DFT results

According to r2SCAN and HSE06, AgTiMoO6 (P1) has a high-frequency dielectric constant of 6.48, a lattice contribution to the static dielectric constant of 17.7, an index of refraction of 2.55, a birefringence of 0.619, a normal-incidence reflectivity from ε∞ of 0.190 and an electronic polarizability αe of 16.8 Å³ per formula unit.
According to HSE06, monoclinic ScGaO3 (C2/c) has a high-frequency dielectric constant of 3.62, an index of refraction of 1.90, a birefringence of 0.067, a normal-incidence reflectivity from ε∞ of 0.097 and an electronic polarizability αe of 6.54 Å³ per formula unit.